Calculated properties

ilmenite-type MgSnO3 (R-3); HSE06 hybrid DFT; calculated band gap Eg: 4.60 eV [observed: MgSnO3 (phase not stated): optical gap 3.38 eV (film, direct allowed, spray-deposited from 1:1 Mg:Sn solution, annealed at 500 C, Tauc plot)]